Calculated properties

With DFT (PBE), we obtain for P at the S position (next to 1 Ca and 3 Cd) in CdHgCa2S4 [P3m1] (1 in 16) a total magnetic moment per cell of 1 Bohr magnetons and a largest on-site spin moment of 0.430 Bohr magnetons.
With revPBE, we obtain for Pb at the Sb position (6-fold site) in a sheet of Bi2Sb2S3Te3 (1 in 4) (remark: doubtful: the moment doesn't fit the electron count, so bands are partly filled on this k-mesh) a total magnetic moment per cell of 0.513 Bohr magnetons and a largest on-site spin moment of 0.030 Bohr magnetons.
Calculations on In substituting for Pb (next to 6 Se) in Pb4Se3S [Pm-3m] (1 in 16) with PBE0 (remark: doubtful) yield a total magnetic moment per cell of 0.500 Bohr magnetons and a largest on-site spin moment of 0.147 Bohr magnetons.
With HSE03, we obtain for vanadium at the Nb position in HfNbS4 [P-3m1] (1 in 4) (remark: doubtful) a total magnetic moment per cell of 2 Bohr magnetons.
Calculations on a neutral N vacancy in wurtzite AlN [P63mc] (36-atom cell) with HSEsol (remark: doubtful) yield a total magnetic moment per cell of 0.250 Bohr magnetons and a largest on-site spin moment of 0.006 Bohr magnetons.
Calculations on a neutral vacant F site (6-fold site) in layered perovskite K2MnF4 (28-atom cell) with DFT (PBEsol) yield a total magnetic moment per cell of 1 Bohr magnetons and a largest on-site spin moment of 4.084 Bohr magnetons.
Calculations on Pb at the Al position in LaYAl2O6 [Imm2] (1 in 8) with DFT (PBE) yield a total magnetic moment per cell of 1 Bohr magnetons and a largest on-site spin moment of 0.279 Bohr magnetons.
With DFT (PBEsol), we obtain for Sb at the Ti position in pyrophanite (MnTiO3) (1 in 8) a total magnetic moment per cell of 1 Bohr magnetons and a largest on-site spin moment of 3.820 Bohr magnetons.
With PW91, we obtain for a neutral As-on-Ga antisite in zinc-blende GaAs [F-43m] (54-atom cell) (remark: doubtful) a total magnetic moment per cell of 0.249 Bohr magnetons and a largest on-site spin moment of 0.040 Bohr magnetons.
With mBJ, we obtain for neutral F at an interstitial site in layered alpha-LiAlO2 (28-atom cell) a total magnetic moment per cell of 1 Bohr magnetons and a largest on-site spin moment of 0.524 Bohr magnetons.
With PBEsol0, we obtain for a neutral vacant P site (site 2 of 2) in Ga4P3As [Amm2] (32-atom cell) (remark: doubtful) a total magnetic moment per cell of 0.500 Bohr magnetons and a largest on-site spin moment of 0.053 Bohr magnetons.
Calculations on C at the N position (site 2 of 4) in SiGe3N4O2 [P1] (1 in 12) with DFT-LDA yield a total magnetic moment per cell of 1 Bohr magnetons and a largest on-site spin moment of 0.616 Bohr magnetons.